{"compound": "NiFe3La2", "space_group": "R-3m, rhombohedral", "method": "r²SCAN", "volume dependence of the magnetic moment, ∂ln m/∂ln V": 0.82, "bulk modulus B [GPa]": 77.6}
{"compound": "RhCoSr2O6", "space_group": "C2/m, monoclinic", "method": "r2SCAN+U", "volume dependence of the magnetic moment, ∂ln m/∂ln V": 0.02, "bulk modulus B [GPa]": 161}
{"compound": "Fe2HfSc", "space_group": "Fm-3m, cubic", "method": "r²SCAN", "volume dependence of the magnetic moment, ∂ln m/∂ln V": 1.91, "bulk modulus B [GPa]": 103}
{"compound": "Pt4Pd4Rh", "space_group": "I4/mmm, tetragonal", "method": "r²SCAN", "volume dependence of the magnetic moment, ∂ln m/∂ln V": 2.85, "bulk modulus B [GPa]": 219}
{"compound": "Co5V4", "space_group": "I4/mmm, tetragonal", "method": "r²SCAN", "volume dependence of the magnetic moment, ∂ln m/∂ln V": 3.40, "bulk modulus B [GPa]": 183}
{"compound": "TiMnMgS4", "space_group": "Imma, orthorhombic", "method": "r²SCAN", "volume dependence of the magnetic moment, ∂ln m/∂ln V": 0.00, "bulk modulus B [GPa]": 73.7}
{"compound": "ScCo2IrB", "space_group": "P4/mmm", "method": "r²SCAN", "volume dependence of the magnetic moment, ∂ln m/∂ln V": 2.77, "bulk modulus B [GPa]": 172}
{"compound": "Co4Ni3", "space_group": "Immm", "method": "r²SCAN", "volume dependence of the magnetic moment, ∂ln m/∂ln V": 0.56, "bulk modulus B [GPa]": 218}